First-principles data

Within DFT (PBE), CsLiH4SO5 in Cm (-1.5% biaxial strain in the (001) plane) (remark: without LO-TO splitting) is found to have a top optical phonon of 3304 cm-1.